{"formula": "MgCdHg2S4", "sg": "Pm", "xc": "SOGGA11", "direction-averaged hole mass mh (harmonic mean) [m0]": 0.531, "isotropic shear modulus μ (Hill approximation) [GPa]": 18.10, "VRH-averaged elastic modulus E [GPa]": 47.29, "highest zone-center phonon frequency of the computed cell [1/cm]": 298.0, "formation energy referenced to the Pmc21 phases of MgHgS2 and CdHgS2 [meV atom⁻¹]": 3.922, "Poisson's ratio (Hill)": 0.306}
{"formula": "MnPdNi10", "sg": "C2/m", "xc": "r²SCAN", "ΔEf [eV per atom]": 0.0}
{"formula": "LaTaN2Te", "sg": "P4mm", "xc": "SCAN+rVV10", "ΔEf [eV per atom]": -1.4}
{"formula": "LaAgO2", "sg": "P63/mmc", "xc": "r²SCAN+D3(BJ)-ATM", "lowest Γ-point phonon frequency excluding acoustic modes (imaginary reported as negative) [1/cm]": 22.94, "average electronic part of the relative permittivity": 4.491, "directionally averaged long-wavelength refractive index": 2.119, "linear birefringence (e-ray index minus o-ray index)": -0.060}